Calculated properties

Mg<sub>2</sub>RuGa (P6<sub>3</sub>/mmc, #194), manganese on the ruthenium site (MnRu), 1 of 8 replaced; PET-OMat-S (machine-learned potential); energy of substitution: 0.96 eV
W<sub>4</sub>C<sub>3</sub> (I4/mmm, #139), silicon on the carbon site (SiC) (site 2 of 2), 1 of 15 replaced; SG4 (remark: doubtful: it includes the strain energy of another functional's geometry); energy of substitution: 3.15 eV
Nb<sub>14</sub>VPt (P4/mmm, #123), molybdenum on the niobium site (Mo<sub>Nb</sub>) (site 1 of 5), 1 of 28 replaced; HSE06; energy of substitution: -0.27 eV
Mo<sub>3</sub>Te<sub>4</sub> (R-3, #148), tantalum on the molybdenum site (TaMo), 1 of 12 replaced; GGA-PBEsol; energy of substitution: 0.08 eV
Ag<sub>2</sub>In (P-62m, #189), cadmium on the indium site (CdIn) (site 1 of 2), 1 of 9 replaced; GAM (remark: doubtful: it includes the strain energy of another functional's geometry); energy of substitution: -0.21 eV
Lu<sub>3</sub>TlC (Pm-3m, #221), chlorine on the carbon site (ClC), 1 of 8 replaced; GGA-PBEsol; energy of substitution: -0.38 eV
stannite-type Cu<sub>2</sub>ZnGeSe<sub>4</sub>, iron on the copper site (FeCu), 1 of 8 replaced; GGA-PBEsol; energy of substitution: 0.79 eV
InGa<sub>5</sub>Al<sub>2</sub>N<sub>8</sub> (P-4m2, #115), silicon on the nitrogen site (SiN) (next to 1 Al and 3 Ga), 1 of 16 replaced; optB86b-vdW (remark: doubtful: it includes the strain energy of another functional's geometry); energy of substitution: 5.37 eV
Ga<sub>8</sub>PAs<sub>6</sub>Sb (Pm, #6), bismuth on the arsenic site (BiAs) (site 6 of 6), 1 of 12 replaced; LDA (remark: doubtful: it includes the strain energy of another functional's geometry); energy of substitution: 1.10 eV
Cu<sub>2</sub>ZnGeTe<sub>4</sub> (I-42m, #121), platinum on the germanium site (PtGe), 1 of 4 replaced; r²SCAN+rVV10 (remark: doubtful); energy of substitution: 0.56 eV
La<sub>3</sub>TiSb<sub>5</sub> (P6<sub>3</sub>/mcm, #193), magnesium on the titanium site (MgTi), 1 of 4 replaced; GGA-PBEsol; energy of substitution: 0.88 eV
CuSi<sub>2</sub>P<sub>3</sub> (Cc, #9), selenium on the phosphorus site (SeP) (site 2 of 3), 1 of 18 replaced; r²SCAN+SOC (remark: doubtful: it includes the strain energy of another functional's geometry); energy of substitution: 1.07 eV